Computed values

r2SCAN+rVV10 gives the band of the O-H stretch of weakly hydrogen-bonded OH bonded to Si (2 modes per cell) at the reacting site before the step O-H* + O-HfBr3* → (O)2HfBr2* + HBr (earlier: HfBr4 binds at O-H and loses Br as HBr) on a-SiO2 with 4.1 surface OH sites per nm² (1.5 nm² per periodic cell) (remark: one small patch, and a learned potential made the glass) a mean internuclear distance r of the bonds taking part in the stretch of 0.966 angstrom, a longitudinal Cartesian force constant between the bonded atoms of 47.3 eV/Å² and a hydrogen-to-bromine distance in the hydrogen bond of 2.61 angstrom.